First-principles data

TiNiRhAu (Pmmm)
functional: r2SCAN
stiffness coefficient c11: 312 GPa
stiffness coefficient c12: 178 GPa
stiffness coefficient c13: 166 GPa
stiffness coefficient c22: 309 GPa
stiffness coefficient c23: 145 GPa
stiffness coefficient c33: 322 GPa

La4RhAu3 (Pmm2)
functional: r2SCAN
stiffness coefficient c44: 28.3 GPa
stiffness coefficient c55: 9.1 GPa
stiffness coefficient c66: 21.1 GPa

hexagonal Zr₆CrAs₂ (P-62m)
functional: r2SCAN
stiffness coefficient c11: 196 GPa
stiffness coefficient c12: 83.2 GPa
stiffness coefficient c13: 71.9 GPa
stiffness coefficient c33: 143 GPa
stiffness coefficient c44: 77.6 GPa

monoclinic Ca₃YZr₂As₆ (C2/m)
functional: r2SCAN
stiffness coefficient c11: 127 GPa
stiffness coefficient c12: 37.9 GPa
stiffness coefficient c13: 49.8 GPa
stiffness coefficient c22: 127 GPa
stiffness coefficient c23: 50.2 GPa
stiffness coefficient c33: 112 GPa

Ca2Ni3SnGe (Pmma)
functional: r2SCAN
stiffness coefficient c11: 101 GPa
stiffness coefficient c12: 55.6 GPa
stiffness coefficient c13: 62.7 GPa
stiffness coefficient c22: 167 GPa
stiffness coefficient c23: 38.9 GPa
stiffness coefficient c33: 118 GPa

MgVBO4 (Cmcm)
functional: r2SCAN+U
stiffness coefficient c11: 344 GPa
stiffness coefficient c12: 76.4 GPa
stiffness coefficient c13: 130 GPa
stiffness coefficient c22: 409 GPa
stiffness coefficient c23: 188 GPa
stiffness coefficient c33: 382 GPa

rhombohedral cobalt perchlorate (R-3)
functional: r2SCAN+rVV10
stiffness coefficient c15: 1.1 GPa

rhombohedral MgRh₂SnO₆ (R3)
functional: r2SCAN
stiffness coefficient c11: 331 GPa
stiffness coefficient c12: 158 GPa
stiffness coefficient c13: 156 GPa
stiffness coefficient c33: 254 GPa
stiffness coefficient c44: 119 GPa
stiffness coefficient c14: -17.5 GPa

monoclinic C₁₀H₄O₉Sr₂ (C2/c)
functional: r2SCAN+rVV10
stiffness coefficient c46: -2.8 GPa

rhombohedral Ga₇Sn₆ (R-3m)
functional: r2SCAN
remark: elastically unstable
stiffness coefficient c11: 49.7 GPa
stiffness coefficient c12: 54.0 GPa
stiffness coefficient c13: 34.8 GPa
stiffness coefficient c33: 54.6 GPa
stiffness coefficient c44: -6.2 GPa
stiffness coefficient c14: 6.8 GPa

tetragonal Zr₃Ni₄Sb₂As₂ (I-42m)
functional: r2SCAN
stiffness coefficient c11: 222 GPa
stiffness coefficient c12: 68.9 GPa
stiffness coefficient c13: 76.8 GPa
stiffness coefficient c33: 207 GPa
stiffness coefficient c44: 63.6 GPa
stiffness coefficient c66: 67.0 GPa

orthorhombic Mn₅Al (Cmmm)
functional: r2SCAN
stiffness coefficient c11: 128 GPa
stiffness coefficient c12: 58.2 GPa
stiffness coefficient c13: 36.7 GPa
stiffness coefficient c22: 111 GPa
stiffness coefficient c23: 59.1 GPa
stiffness coefficient c33: 121 GPa

monoclinic Pd₃Cu₂Ag₂ (C2/m)
functional: r2SCAN
stiffness coefficient c44: 76.5 GPa
stiffness coefficient c55: 45.0 GPa
stiffness coefficient c66: 52.9 GPa
stiffness coefficient c15: -26.5 GPa
stiffness coefficient c25: -5.4 GPa
stiffness coefficient c35: 33.6 GPa

rhombohedral Ti₄V(PO₄)₆ (R-3)
functional: r2SCAN+U
stiffness coefficient c15: -2.6 GPa

monoclinic Sr₂BiSbO₆ (P2₁/c)
functional: r2SCAN
stiffness coefficient c44: 64.7 GPa
stiffness coefficient c55: 53.5 GPa
stiffness coefficient c66: 72.0 GPa
stiffness coefficient c15: -0.6 GPa
stiffness coefficient c25: 11.1 GPa
stiffness coefficient c35: -13.3 GPa

GaZr2Te4 (C2/m)
functional: r2SCAN+rVV10
stiffness coefficient c44: 25.0 GPa
stiffness coefficient c55: 18.4 GPa
stiffness coefficient c66: 20.2 GPa
stiffness coefficient c15: -2.4 GPa
stiffness coefficient c25: -1.6 GPa
stiffness coefficient c35: -8.5 GPa

orthorhombic Cs₃OCl (Pnma)
functional: r2SCAN+rVV10
stiffness coefficient c11: 25.3 GPa
stiffness coefficient c12: 17.5 GPa
stiffness coefficient c13: 13.9 GPa
stiffness coefficient c22: 28.0 GPa
stiffness coefficient c23: 13.7 GPa
stiffness coefficient c33: 29.9 GPa

orthorhombic YFe₂GaC (Cmcm)
functional: r2SCAN
stiffness coefficient c44: 46.1 GPa
stiffness coefficient c55: 98.2 GPa
stiffness coefficient c66: 68.6 GPa

monoclinic Ba₂Ag₂HfSe₅ (C2/m)
functional: r2SCAN+rVV10
stiffness coefficient c46: -3.5 GPa

MgMnO(PO4) (Cc)
functional: r2SCAN+U
stiffness coefficient c11: 162 GPa
stiffness coefficient c12: 100 GPa
stiffness coefficient c13: 67.3 GPa
stiffness coefficient c22: 183 GPa
stiffness coefficient c23: 99.0 GPa
stiffness coefficient c33: 198 GPa

orthorhombic CaYNi₂Al₄ (Amm2)
functional: r2SCAN
stiffness coefficient c44: 46.7 GPa
stiffness coefficient c55: 52.6 GPa
stiffness coefficient c66: 91.8 GPa

hexagonal LuFe₄B (P6/mmm)
functional: r2SCAN
stiffness coefficient c11: 281 GPa
stiffness coefficient c12: 94.4 GPa
stiffness coefficient c13: 96.8 GPa
stiffness coefficient c33: 315 GPa
stiffness coefficient c44: 88.8 GPa

YBi3Se6 (P21/m)
functional: r2SCAN+rVV10
stiffness coefficient c44: 9.8 GPa
stiffness coefficient c55: 10.2 GPa
stiffness coefficient c66: 21.5 GPa
stiffness coefficient c15: 2.1 GPa
stiffness coefficient c25: 3.8 GPa
stiffness coefficient c35: -0.6 GPa

rhombohedral Mg₉Sn₅ (R-3)
functional: r2SCAN
stiffness coefficient c15: -0.2 GPa

orthorhombic La₄Ru₂Pd (Fdd2)
functional: r2SCAN
stiffness coefficient c11: 68.5 GPa
stiffness coefficient c12: 43.5 GPa
stiffness coefficient c13: 32.1 GPa
stiffness coefficient c22: 65.3 GPa
stiffness coefficient c23: 33.5 GPa
stiffness coefficient c33: 91.7 GPa

hexagonal NdPdP (P6₃/mmc)
functional: r2SCAN
stiffness coefficient c11: 214 GPa
stiffness coefficient c12: 99.0 GPa
stiffness coefficient c13: 74.7 GPa
stiffness coefficient c33: 151 GPa
stiffness coefficient c44: 46.8 GPa

Sr2Mn2P2N (C2/m)
functional: r2SCAN
stiffness coefficient c11: 143 GPa
stiffness coefficient c12: 23.3 GPa
stiffness coefficient c13: 28.1 GPa
stiffness coefficient c22: 129 GPa
stiffness coefficient c23: 47.5 GPa
stiffness coefficient c33: 106 GPa

Ag2FeGeSe4 (Pmn21)
functional: r2SCAN
stiffness coefficient c11: 77.5 GPa
stiffness coefficient c12: 38.6 GPa
stiffness coefficient c13: 32.6 GPa
stiffness coefficient c22: 76.1 GPa
stiffness coefficient c23: 44.5 GPa
stiffness coefficient c33: 94.0 GPa

ilmenite cadmium titanate
functional: r2SCAN
stiffness coefficient c11: 302 GPa
stiffness coefficient c12: 158 GPa
stiffness coefficient c13: 109 GPa
stiffness coefficient c33: 222 GPa
stiffness coefficient c44: 42.5 GPa
stiffness coefficient c14: 10.6 GPa

Zr2Nb2C3 (C2/m)
functional: r2SCAN
stiffness coefficient c44: 146 GPa
stiffness coefficient c55: 129 GPa
stiffness coefficient c66: 162 GPa
stiffness coefficient c15: 36.6 GPa
stiffness coefficient c25: -11.0 GPa
stiffness coefficient c35: 26.5 GPa

monoclinic YBiO₄ (P2/c)
functional: r2SCAN
stiffness coefficient c46: -7.0 GPa

orthorhombic Mg₂Cu (Fddd)
functional: r2SCAN
stiffness coefficient c11: 116 GPa
stiffness coefficient c12: 40.5 GPa
stiffness coefficient c13: 28.5 GPa
stiffness coefficient c22: 113 GPa
stiffness coefficient c23: 26.7 GPa
stiffness coefficient c33: 136 GPa